Computed values

## ScVMoO₇ (#2)
r²SCAN+U results
magnetization M: 0.00 μ_B/atom

## LiBa₄CuO₄(CO₃)₂ (#121)
DFT-HSE06 results
magnetization M: 0.00 μ_B/atom